triclinic V2Se3 (P-1, No. 2) was studied in HSE06, where its calculated single-spin-channel band gap equals 1.19 eV.

monoclinic CsSF5 (P2_1/m, No. 11) was studied in r2SCAN, where its compression modulus equals 12 GPa.

Within r2SCAN, Ca3Al2P4 (Pnnm) is found to have a shortest Al–P bond length of 2.36 Å and a shortest Ca–P bond length of 2.84 Å.

cubic Fe7Rh (Im-3m, No. 229) was studied in r2SCAN, where its bare Drude plasma energy equals 5.27 eV, its lowest plasmon energy equals 8.97 eV, its αs (opaque sample) equals 38 %, its fraction of daylight transmitted by a 10-nm-thick film equals 21 % and its interband ε2 averaged over 800–2500 nm equals 35.

trigonal La3N2Se (P-3m1, No. 164) was studied in r2SCAN, where its DOS(EF) equals 0.23 per eV per atom.

monoclinic Ba6AgIn2N (P2_1/c, No. 14) was studied in r2SCAN, where its number of 5p electrons per indium atom in filled states equals 3.1, its DOS-weighted average of E − EF over occupied In 5p states equals -0.64 eV, its number of 2p electrons per nitrogen atom in filled states equals 4.8 and its DOS-weighted average of E − EF over occupied N 2p states equals -1.91 eV.

orthorhombic Bi2ZrS5 (Cmcm, No. 63) was studied in r²SCAN+rVV10, where its convex hull distance ΔE_hull equals 120 meV atom⁻¹, its cohesion energy equals 4.14 eV per atom, its mass density equals 4.93 g/cm^3 and its ΔEf with SOC equals -0.752 eV per atom.

Within r2SCAN, tetragonal Pt12AlSn3 (P4/mmm, No. 123) is found to have a volume of 15.9 A^3/atom.

tetragonal Ag2CuSbTe4 (I-42m, No. 121) was studied in r²SCAN+rVV10, where its ħω_p equals 2.09 eV, its root-mean-square Fermi velocity equals 4.08 ×10⁵ m/s, its resistivity–mean free path product (ρλ) equals 47.8 ×10⁻¹⁶ Ω m², its minimum plasma frequency equals 1.71 eV, its maximum Drude plasma frequency equals 2.25 eV and its ρ × λ (best axis) equals 41.2 ×10⁻¹⁶ Ω m².

Within r²SCAN+rVV10, C9H8ClCoN3O3 (Cc) is found to have an average electron effective mass of 10.00 m₀.

monoclinic AgGeIrO6 (C2/c, No. 15) was studied in r2SCAN, where its D(EF) with spin-orbit interaction equals 0.15 per eV per atom.

GeCl2 (C2/c) was studied in r²SCAN+rVV10 shifted to the HSE06 gap, where its nb(589 nm) equals 2.08, its refractive index at 589 nm for light polarized almost perpendicular to the bc plane equals 2.19 and its n(589 nm) at 6° from c equals 2.29.

monoclinic BiBS3O12 (C2/c, No. 15) was studied in r2SCAN, where its principal EFG component Vzz at the Bi site equals -8.84 ×10²¹ V/m², its Bi-site field-gradient asymmetry parameter equals 0.78, its magnitude of the Bi quadrupole coupling constant equals 90.2 MHz, its highest Bi NQR frequency equals 14.3 MHz, its principal EFG component Vzz at the B site equals 0.41 ×10²¹ V/m² and its B-site field-gradient asymmetry parameter equals 0.42.

monoclinic NbPtSe4 (Cm, No. 8) was studied in r²SCAN+rVV10, where its Pt 5d contribution to N(EF) in states per eV per Pt atom equals 0.83, its Nb 4d contribution to N(EF) in states per eV per Nb atom equals 0.96 and its Se 4p contribution to N(EF) in states per eV per Se atom equals 0.45.

Within r2SCAN, monoclinic Ba4Sn5Ge2 (P2/m, No. 10) is found to have a wavelength of the dip in R(λ) of 500 nm and a reflectivity at the dip of 44 %.

monoclinic Bi3AmS6 (P2_1/m, No. 11) was studied in r²SCAN+rVV10, where its shortest Bi–S bond length equals 2.64 Å and its shortest Am–S bond length equals 2.86 Å.

Within r2SCAN, tetragonal Sc5RhZn4 (P4/mmm, No. 123) is found to have a compression modulus of 91 GPa.

trigonal RbAgGa2Cl8 (P-3, No. 147) was studied in r²SCAN+rVV10, where its principal EFG component Vzz at the Rb site equals 0.37 ×10²¹ V/m², its Rb-site field-gradient asymmetry parameter equals 0.00, its magnitude of the Rb quadrupole coupling constant equals 1.18 MHz, its highest Rb NQR frequency equals 0.590 MHz, its principal EFG component Vzz at the Ag site equals -1.30 ×10²¹ V/m² and its Ag-site field-gradient asymmetry parameter equals 0.00.

Within r²SCAN+rVV10, Y2AgTe (Cmcm) is found to have a CIE 1976 lightness of 64, an a* value of 14, a CIELAB b* (+ yellow, − blue) of 10 and a C* of 17.

Within r2SCAN, orthorhombic Mg2Zn4Ga5 (Immm, No. 71) is found to have an average Bader charge of Mg of 1.55 e, an average Bader charge of Zn of -0.43 e and an average Bader charge of Ga of -0.27 e.

Within r2SCAN, monoclinic LaIrF7 (P2_1/c, No. 14) is found to have a modulus of rigidity of 21.7 GPa, an elastic modulus of 54.7 GPa, a Poisson ratio of 0.26, a mass density of 5.37 g/cm^3, a bulk modulus of 34.2 GPa and an elastic anisotropy (universal index) of 4.5.

Within r²SCAN+SOC, C3H10N9NaO5 (Pc) is found to have a band gap Eg including spin-orbit coupling (r2SCAN) of 3.15 eV.

rhombohedral MnFe6Co (R-3m, No. 166) was studied in r2SCAN, where its shortest Fe–Co bond length equals 2.42 Å, its shortest Fe–Fe distance equals 2.45 Å and its shortest Mn–Fe bond length equals 2.52 Å.

Within r2SCAN, MgCu5In2 (P4/mmm) is found to have a Cu 3d contribution to N(EF) in states per eV per Cu atom of 0.077, an In 5s contribution to N(EF) in states per eV per In atom of 0.069 and an In 5p contribution to N(EF) in states per eV per In atom of 0.44.